Calculated properties

Q: What does DFT-PBEsol give for Ga3AlBa4O10 (Fmm2, no. 42)?
A: The ΔEf is -2.41 eV atom⁻¹.

Q: What does vdW-DF-C09 give for HgLiRbF6 (P312, no. 149)?
A: The C33 is 34.32 GPa, the C44 is 14.18 GPa, the Poisson's ratio (Hill) is 0.383, the polycrystalline P-wave velocity is 2.966 km/s, the polycrystalline transverse sound velocity is 1.293 km/s and the Debye temperature from elastic constants is 168.8 K.